DFT results

ZrTaC [P21/m, #11]
functional: r²SCAN
average distance from the Zr site to its 3 nearest neighbors: 2.308 Å